Q: What does ωB97M-V/SMD//B3LYP-D4 give for HF2⁻-induced splitting of ScF2(H2O)-OSc(OH)2(H2O) (Sc2O3 model cluster) at its Sc–O bond under aqueous conditions (3 extra explicit H2O, [etchant] = 1 M, incoming ligand coordinates to the metal first) (remark: this method missed its lab check; the change with temperature is unreliable; the metal has fewer neighbors than in many solids, so may react far more easily than its film; the metal may hold too few waters; ωB97M-V's barriers on metals are below measured ones; forms with a further bridge, which can be much lower, were left out)?
A: The overall free-energy barrier ΔG‡ (80 °C, largest climb from the reactants or any earlier minimum) is 39.5 kJ mol⁻¹ and the log10(k_Eyring/s⁻¹) per bond at 80 °C with 1 mol/L etchant is 7.0.

Q: What does ωB97M-V/SMD//B3LYP-D4 give for the aqueous cleavage of the Si-O bond of SiF3-OAl(OH)3⁻ (a cluster model of a silicate of Al) by acid hydrolysis with H3O⁺ (extra explicit waters: 3, etchant: 1 M, mechanism: associative) (remark: this method missed its lab check; the change with temperature is unreliable; the metal has fewer neighbors than in many solids, so may react far more easily than its film; the metal may hold too few waters; forms with a further bridge, which can be much lower, were left out)?
A: The overall free-energy barrier ΔG‡ (80 °C, largest climb from the reactants or any earlier minimum) is 44.4 kJ mol⁻¹, the log10(k_Eyring/s⁻¹) per bond at 80 °C with 1 mol/L etchant is 6.3, the overall free-energy barrier ΔG‡ (160 °C, largest climb from the reactants or any earlier minimum) is 59.1 kJ mol⁻¹ and the log10(k_Eyring/s⁻¹) per bond at 160 °C with 1 mol/L etchant is 5.8.

Task: estimate the ωB97M-V/SMD//B3LYP-D4 result for the aqueous-phase hydrolysis of the Si-O linkage by H3O⁺ in the SiF3-OSiH3 cluster representing SiO2 (extra explicit waters: 4, etchant: 1 M, mechanism: associative) (remark: this method missed its lab check; the change with temperature is unreliable; probably too high, as the hydronium must stay beside the bond).
Answer: overall free-energy barrier ΔG‡ (80 °C, largest climb from the reactants or any earlier minimum) 66.2 kJ mol⁻¹, log10(k_Eyring/s⁻¹) per bond at 80 °C with 1 mol/L etchant 3.1, overall free-energy barrier ΔG‡ (160 °C, largest climb from the reactants or any earlier minimum) 81.4 kJ mol⁻¹ and log10(k_Eyring/s⁻¹) per bond at 160 °C with 1 mol/L etchant 3.1

Task: estimate the ωB97M-V/SMD//B3LYP-D4 result for the HF2⁻-induced splitting of the Si–N bond of the water-solvated silicon nitride cluster Si(OH)3-NH2 (extra explicit waters: 6, etchant: 1 M, mechanism: associative) (remark: this method missed its lab check; the change with temperature is unreliable; ωB97M-V's Si-N barriers are far below those from measured etch rates).
Answer: overall free-energy barrier ΔG‡ (80 °C, largest climb from the reactants or any earlier minimum) 34.6 kJ mol⁻¹ and log10(k_Eyring/s⁻¹) per bond at 80 °C with 1 mol/L etchant 7.8

Q: What does ωB97M-V/SMD//B3LYP-D4 give for aqueous Ge–Si hydrolysis (cluster: GeH(SiH3)(OH)-SiH3, model for: SiGe, reagent: H2O, assisting species: NH3) (extra explicit waters: 3, etchant: 1 M, mechanism: associative) (remark: this method missed its lab check; the change with temperature is unreliable; ωB97M-V's barriers for Ge and SiGe are far above those from measured etch rates)?
A: The overall free-energy barrier ΔG‡ (80 °C, largest climb from the reactants or any earlier minimum) is 135.5 kJ mol⁻¹ and the log10(k_Eyring/s⁻¹) per bond at 80 °C with 1 mol/L etchant is -7.2.

Task: estimate the ωB97M-V/SMD//B3LYP-D4 result for the aqueous cleavage of the Mo-O bond of MoO2(OH)-OMoO2OH (a cluster model of MoO3) by OH⁻ (no further explicit waters, etchant at 1 mol/L, hydrolysis) (remark: this method missed its lab check; the change with temperature is unreliable; the metal has fewer neighbors than in many solids, so may react far more easily than its film; the metal may hold too few waters; with so few waters the barrier may be far off; ωB97M-V's barriers on metals are below measured ones; forms with a further bridge, which can be much lower, were left out).
Answer: overall free-energy barrier ΔG‡ (80 °C, largest climb from the reactants or any earlier minimum) 19.7 kJ mol⁻¹ and log10(k_Eyring/s⁻¹) per bond at 80 °C with 1 mol/L etchant 10.0

Q: What does ωB97M-V/SMD//B3LYP-D4 give for water attack that cleaves the Zr–N bond of the oxidized zirconium nitride surface model ZrF3-NHZr(OH)3 in an aqueous medium (neat H₂O, hydrolytic route, 3 added explicit H₂O) (remark: this method missed its lab check; the change with temperature is unreliable; the metal has fewer neighbors than in many solids, so may react far more easily than its film; the metal may hold too few waters; ωB97M-V's barriers on metals are below measured ones; forms with a further bridge, which can be much lower, were left out)?
A: The overall free-energy barrier ΔG‡ (80 °C, largest climb from the reactants or any earlier minimum) is 58.1 kJ mol⁻¹, the lg(k/s⁻¹) per bond from Eyring theory in pure H2O at 80 °C is 4.3, the overall free-energy barrier ΔG‡ (160 °C, largest climb from the reactants or any earlier minimum) is 57.9 kJ mol⁻¹ and the lg(k/s⁻¹) per bond from Eyring theory in pure H2O at 160 °C is 6.0.

Task: estimate the ωB97M-V/SMD//B3LYP-D4 result for the aqueous cleavage of the Si-H bond of SiH(OH)2-H by HF2⁻ (3 further explicit waters, etchant at 1 mol/L, associative path) (remark: this method missed its lab check; the change with temperature is unreliable).
Answer: overall free-energy barrier ΔG‡ (80 °C, largest climb from the reactants or any earlier minimum) 63.1 kJ mol⁻¹ and log10(k_Eyring/s⁻¹) per bond at 80 °C with 1 mol/L etchant 3.5

Task: estimate the ωB97M-V/SMD//B3LYP-D4 result for the aqueous cleavage of the Ge-Si bond of Ge(SiH3)3-SiH3 (a cluster model of SiGe) by OH⁻ with N(CH3)4⁺ (3 further explicit waters, etchant at 1 mol/L, its parts already together, direct path with no adduct) (remark: this method missed its lab check; the change with temperature is unreliable; ωB97M-V's barriers for Ge and SiGe are far above those from measured etch rates).
Answer: overall free-energy barrier ΔG‡ (80 °C, largest climb from the reactants or any earlier minimum) 137.8 kJ mol⁻¹ and log10 of the reaction rate per bond in 1/s from the Eyring equation at 80 °C with the preassociated etchant complex at 1 M -7.5

Q: What does ωB97M-V/SMD//B3LYP-D4 give for the reaction of the F⁻ anion with the silicon nitride model compound Si(NH2)2(OH)-NHSiH3 to break the Si–N bond under aqueous conditions (extra explicit waters: 2, etchant: 1 M, mechanism: associative) (remark: this method missed its lab check; the change with temperature is unreliable; ωB97M-V's Si-N barriers are far below those from measured etch rates)?
A: The overall free-energy barrier ΔG‡ (80 °C, largest climb from the reactants or any earlier minimum) is 71.8 kJ mol⁻¹ and the log10(k_Eyring/s⁻¹) per bond at 80 °C with 1 mol/L etchant is 2.2.

Q: What does ωB97M-V/SMD//B3LYP-D4 give for the aqueous cleavage of the Ge-Ge bond of GeH2(OH)-GeH3 (a cluster model of germanium) by NH2O⁻ (3 further explicit waters, etchant at 1 mol/L, associative path) (remark: this method missed its lab check; the change with temperature is unreliable; ωB97M-V's barriers for Ge and SiGe are far above those from measured etch rates)?
A: The overall free-energy barrier ΔG‡ (80 °C, largest climb from the reactants or any earlier minimum) is 85.3 kJ mol⁻¹ and the log10(k_Eyring/s⁻¹) per bond at 80 °C with 1 mol/L etchant is 0.2.

Task: estimate the ωB97M-V/SMD//B3LYP-D4 result for the aqueous cleavage of the Si-Si bond of SiH(OH)2-SiH3 (a cluster model of silicon) by OH⁻ with N(CH3)4⁺ (3 further explicit waters, etchant at 1 mol/L, its parts already together, associative path) (remark: this method missed its lab check; the change with temperature is unreliable; rough, as its top isn't a saddle).
Answer: overall free-energy barrier ΔG‡ (80 °C, largest climb from the reactants or any earlier minimum) 50.7 kJ mol⁻¹ and log10 of the reaction rate per bond in 1/s from the Eyring equation at 80 °C with the preassociated etchant complex at 1 M 5.4

Task: estimate the ωB97M-V/SMD//B3LYP-D4 result for the wet-etch step in which HBr in water breaks the Ga-As bond of the GaAs cluster model GaCl2(H2O)-AsH2 (3 extra explicit H2O, [preassociated etchant] = 1 M, via initial coordination of the entering group to the metal) (remark: this method missed its lab check; the change with temperature is unreliable; the metal has fewer neighbors than in many solids, so may react far more easily than its film; the metal may hold too few waters; ωB97M-V's barriers on metals are below measured ones).
Answer: overall free-energy barrier ΔG‡ (80 °C, largest climb from the reactants or any earlier minimum) 48.5 kJ mol⁻¹ and log10 of the reaction rate per bond in 1/s from the Eyring equation at 80 °C with the preassociated etchant complex at 1 M 5.7

Task: estimate the ωB97M-V/SMD//B3LYP-D4 result for the wet-etch step in which HF in water breaks the Ge-O bond of the GeO2 cluster model Ge(OH)3-OGe(OH)3 (extra explicit waters: 2, etchant: 1 M, mechanism: associative) (remark: this method missed its lab check; the change with temperature is unreliable).
Answer: overall free-energy barrier ΔG‡ (80 °C, largest climb from the reactants or any earlier minimum) 52.5 kJ mol⁻¹ and log10(k_Eyring/s⁻¹) per bond at 80 °C with 1 mol/L etchant 5.1

Task: estimate the ωB97M-V/SMD//B3LYP-D4 result for HF2⁻-induced splitting of GeH2(SiH3)-SiH3 (SiGe model cluster) at its Ge–Si bond under aqueous conditions (cluster-continuum, 1 added explicit waters, etchant at 1 M, direct pathway without adduct intermediate) (remark: this method missed its lab check; the change with temperature is unreliable; with so few waters the barrier may be far off; ωB97M-V's barriers for Ge and SiGe are far above those from measured etch rates).
Answer: overall free-energy barrier ΔG‡ (80 °C, largest climb from the reactants or any earlier minimum) 161.9 kJ mol⁻¹ and log10(k_Eyring/s⁻¹) per bond at 80 °C with 1 mol/L etchant -11.1

Task: estimate the ωB97M-V/SMD//B3LYP-D4 result for H3PO4-assisted hydrolysis of the Ge-H bond in GeH(SiH3)2-H, a SiGe cluster model, in water (extra explicit H2O: 3, etchant: 1 mol/L, pathway: direct, no adduct) (remark: this method missed its lab check; the change with temperature is unreliable; ωB97M-V's barriers for Ge and SiGe are far above those from measured etch rates).
Answer: overall free-energy barrier ΔG‡ (80 °C, largest climb from the reactants or any earlier minimum) 159.9 kJ mol⁻¹, log10(k_Eyring/s⁻¹) per bond at 80 °C with 1 mol/L etchant -10.8, overall free-energy barrier ΔG‡ (160 °C, largest climb from the reactants or any earlier minimum) 174.6 kJ mol⁻¹ and log10(k_Eyring/s⁻¹) per bond at 160 °C with 1 mol/L etchant -8.1